Computed values

With ωB97X-D3(BJ), we obtain for gaseous WOCl4(C2H4)⁻ (doublet, anion of: tetrachloro(ethylene)oxotungsten) a C2H4-W-O angle of 180 degrees, a minimum bond angle θ(Cl–W–Cl) of 87 degrees, a largest ∠Cl–W–Cl of 159 degrees, a minimum Cl-W-O angle of 101 degrees and a widest angle at tungsten between W–Cl and W–O bonds of 104 degrees.
With r2SCAN+rVV10, we obtain for the reaction Ru(dmbd)(CO)2* + H2 → Ru(dmbd)(CO)2(H2) (which leaves the surface) on β-Si3N4(0001) with 6.0 OH and 6.0 NH per nm², carrying the product of Ru(dmbd)(CO)3 → Ru(dmbd)(CO)2* + CO (1.50 nm² surface unit cell) (remark: not checked against measurements; the saddle may be that of another motion; the slab has a lower form) an Ea from the adsorbed state of 0.47 eV and an ETS relative to the separated reactants of 0.40 eV.
With HISS, we obtain for interstitial H in amorphous In-Ga oxide (In:Ga = 1:2) (Fermi level at the conduction band minimum, against ½H2) (remark: a learned potential made the glass; not checked against measurements; some of its traps are shallow in r2SCAN, and may ionise in a larger cell) a σ(E_f) over sites, q = -1 of 0.41 eV.
With r2SCAN+rVV10, we obtain for the reaction SiMe3(NMe2) → SiMe3* + NMe2* (dissociative adsorption) on clean copper (100) surface (surface cell area 1.01 nm²) (remark: not checked against measurements) an E_ads of the unreacted molecule (negative = bound) of -1.08 eV and a reaction energy relative to the separated reactants of -0.82 eV.
With scalar-relativistic r2SCAN, we obtain for the Be–Y pair (neutral atoms, isolated) (lowest electronic state found, interaction energy divided by the bare nuclear Coulomb repulsion) (remark: not checked against measurements) a screening function φ(1.4 Å) of 0.00487, a screening function φ(1.5 Å) of 0.00371, a screening function φ(1.6 Å) of 0.00283, a screening function φ(1.8 Å) of 0.00156, a screening function φ(2 Å) of 0.000383 and a screening function φ(2.2 Å) of -0.000434.
Calculations on the aqueous half-reaction [TeO2(OH)4]²⁻ + 2 H⁺ + 2 e⁻ ⇌ [TeO2(OH)2]²⁻ + 2 H2O with ωB97M-V/SMD//B3LYP-D4 with 12 explicit outer waters plus a DLPNO-CCSD(T) correction found without them (remark: the method's mean absolute error on like measurements is 0.09 V) yield a standard electrode potential vs SHE of 0.90 V.
With r2SCAN meta-GGA, we obtain for the Σ75 (7-51)[11-2] symmetric tilt grain boundary in fcc Ag (remark: a lower structure may exist) a shortest silver-silver distance of 2.72 Å.
With r2SCAN+rVV10, we obtain for a free-standing (101) slab of polar orthorhombic (Pca21) Hf0.5Zr0.5O2 with 10 cation layers (c-axis polarization, alternating hafnium and zirconium planes, uncovered surfaces) (remark: not checked against measurements; includes the effect of the field from its faces' net charge) a slab energy in excess of the bulk crystal divided by the total area of both surfaces of 2.268 J m-2 and an E_rel (reference: bulk monoclinic P21/c) of 559.6 meV per cation.
With scalar-relativistic PBE0, we obtain for the H–S pair (neutral atoms, isolated) (lowest-energy state found, classical scattering from the repulsive branch, as a function of c.m. collision energy) (remark: not checked against measurements) a diffusion cross section at 100 eV of 0.737 Å², a diffusion cross section at 300 eV of 0.285 Å², a diffusion cross section at 1000 eV of 0.0786 Å² and a diffusion cross section at 3000 eV of 0.0201 Å².
Calculations on the reaction Si-CH3 + H2O → Si-OH + CH4 of one molecule with one Si-CH3 bond in non-crystalline SiC hydrogenated to 42 at.% H (cell formula Si40C44H60) (for one 1.85 Å bond chosen for a low-energy transition state, attacked Si bonded to 4 C, leaving C bonded to 3 H and 1 Si at 105°, 111° and 116° to that bond) with rev-vdW-DF2 on r2SCAN+rVV10 geometries (remark: the same calculation in r2SCAN+rVV10 missed its lab check on reaction energies; the glass is a bond-switching model) yield an energy change on reaction (starting from the free gas and the empty glass, by-product lost to the gas phase, negative if energetically favoured) of -1.29 eV.
With RPBE, we obtain for O solute atom at the Σ9 (114) symmetric tilt grain boundary about the [1-10] axis in body-centred cubic Mo (one solute per 0.84 nm² of boundary area) (remark: the same calculation in r2SCAN missed its lab check) a solute trapping energy at the most stable trap site relative to an interstitial site in bulk Mo, negative if trapped of -2.20 eV.
Calculations on missing O atom with F added, near the boundary of amorphous HfO2 on amorphous InGaZn4O7 (within non-crystalline InGaZn4O7, 0.9 Å from interface no. 2) with HSE06 hybrid DFT (remark: one site in one model; a nearby site is lower; a lower state of another sort isn't counted; a lower structure may be missing; not checked against measurements) yield a binding energy versus interstitial F 6.1 Å into amorphous InGaZn4O7, positive if bound, p-type limit with EF at the a-InGaZn4O7 VBM of 3.28 eV and a F binding energy relative to interstitial F 6.1 Å into a-InGaZn4O7, positive if bound, EF at midgap of a-InGaZn4O7 of 3.28 eV.
With HSE06 hybrid DFT, we obtain for interstitial F in amorphous In-Ga-O with an In/Ga atomic ratio of 2/1 (fluoride site in the -1 state, F–cation distances 1.87 Å (Ga) and 2.24 Å (In), EF at the CB edge, ref. ½F2) (remark: a learned potential made the glass; not checked against measurements; one site in one model) a formation energy of the defect in the -1 charge state of -2.81 eV.
With transition-state theory on rev-vdW-DF2//r2SCAN+rVV10, we obtain for H2 adsorbed on amorphous MoO3 with 4.1 OH per nm² (a model of molybdenum's native oxide) (1.46 nm² cell) (remark: not checked against measurements; one patch of a glass that a learned potential made) a log10 of the first-order rate constant for molecular desorption in s⁻¹ at 450 °C of 13.2.
With HSE06 hybrid DFT, we obtain for N_i–As_Si in elemental silicon (minimum-energy configuration at every charge state) (remark: the pair may not be bound) a charge-state transition level (2+/0) referenced to the VBM of 0.17 eV, a ∂(ε(+2/0) − E_VBM)/∂P of 7 meV/GPa and a pressure coefficient of EC − ε(+2/0) of -25 meV/GPa.
With r2SCAN+rVV10 on rev-vdW-DF2 geometries, we obtain for an ordered monolayer of the alkyne C14H26 (R-C≡CH → RCC* + ½ H2, R = dodecyl) on pristine (0001) facet of Ru (molecules packed at 3.97 per nm², 1 to a cell) (remark: not checked against measurements) an energy change per molecule on reaction of the gas with the uncoated surface (negative if energy is released) of -3.77 eV and a WF of the uncoated surface of 5.16 eV.
With r2SCAN-D4//ωB97X-D3(BJ), we obtain for the gas-phase dissociative ionization e⁻ + Mo(iPrCp)H2 → Mo(iPrCp)H + H⁺ + 2 e⁻ (remark: not checked against measurements; a ground state's spin is unsure) a 0 K thermochemical threshold energy of 16.43 eV.
With r2SCAN+rVV10, we obtain for a surface As atom (bonded to 3 Ga, and to Hf of the adsorbate; 0.3 Å below the adsorbate-free surface's top heavy atom) beside the adsorbed product of the step HfCl4 → HfCl3* + Cl* on clean GaAs(110) surface (θ = 0.74 nm⁻²) (remark: the product may have lower forms) a minimum As–Ga bond length of 2.45 Å, a length of the longest arsenic–gallium bond of 2.56 Å and an As–Hf bond length to the adsorbate of 2.59 Å.
With HSE06 + one-dimensional multiphonon theory, we obtain for N_O in monoclinic indium gallium zinc oxide (P2/m) (ordered cations, at the O site with nearest neighbours 2 Ga + 2 Zn (d_avg = 1.99 Å), spin moment 2 μB in the +3 charge state and 1 μB in the +2 charge state) (remark: one charge is never the lowest (negative U); the spin is unsure; an unsure charge correction; from an extrapolated curve; other routes probably dominate; depends on where the coupling is taken; such values missed their lab check badly, and real capture can be far faster) an electron-capture cross section of the +3 charge state at 300 K, direct multiphonon process of 1.7e-15 cm², an electron-capture cross section of the +3 charge state at 150 K, direct multiphonon process of 2.7e-15 cm², an electron-capture cross section of the +3 charge state at 450 K, direct multiphonon process of 1.3e-15 cm², a direct multiphonon rate coefficient for electron capture at T = 300 K into the defect with initial charge q = +3 of 4e-08 cm³/s and an activation energy of the electron capture cross-section near 300 K, charge state +3 of -0.02 eV.
With r2SCAN + a Boltzmann size-effect model, we obtain for tetragonal YIr2Si2 (I4/mmm) ((110) surface orientation, [1-11] transport direction, no grain boundaries, purely diffuse surface scattering) (remark: not checked against measurements; its bulk resistivity comes from a calculation that missed its lab check) a thin-film resistivity at 295 K and 5 nm thickness of 23.7 micro-ohm cm, a thin-film resistivity at 295 K and 10 nm thickness of 19.4 micro-ohm cm and a thin-film resistivity at 295 K and 20 nm thickness of 17.0 micro-ohm cm.
With harmonic transition-state theory on optB88-vdW//rev-vdW-DF2, we obtain for the decomposition of adsorbed Al(Me-amd)(CH3)2 to surface-bound Al(Me-amd)(CH3) and CH3 fragments over Al/Co-terminated CoAl(110) (Me-amd: N,N'-dimethylacetamidinate) (remark: the same calculation in rev-vdW-DF2 missed its lab check on barriers; a bond is so stretched that an adsorbate may be little more than its pieces) a log10 of the forward rate constant in s⁻¹ at 200 °C of 10.9, a log10 of the forward rate constant in s⁻¹ at 300 °C of 11.4 and a log10 of the forward rate constant in s⁻¹ at 400 °C of 11.7.
Calculations on interstitial Re in amorphous W2N (initial guess: largest voids, structure relaxed, mean across sites) with RPBE on r2SCAN geometries (remark: not checked against measurements; a learned potential made the glass; the glass settled further at some sites) yield an E_sol vs. bulk Re of 1.00 eV.
With DFT-LDA, we obtain for KNbO3 with the perovskite structure (film orientation: (001), biaxial strain: -1%, SG: P4mm, axes: pseudocubic, a ≤ b) (remark: not checked against measurements; functionals give different space groups) a lattice parameter a of 3.924 Å, a b of 3.924 Å, a c lattice parameter of 4.014 Å, a V/Z of 61.82 Å3 and a mean bridging-anion bond angle between neighbouring octahedra of 174.3 degrees.
With ωB97M-V/SMD//B3LYP-D4 with no outer waters, we obtain for the aqueous conversion of [Cr(HPO4)(H2O)5]⁺ (octahedral, quartet, ligand bound by 1 phosphoryl O, protonated at phosphoryl O) to [Cr(H2PO4)(OH)(H2O)4]⁺ (octahedral, quartet, ligand bound by 1 phosphoryl O, protonated at phosphoryl O ×2) (balanced by liquid water; ligand, in any protonation state: phosphate) (remark: not checked against measurements) a standard ΔG at 25 °C of -4.0 kJ mol⁻¹.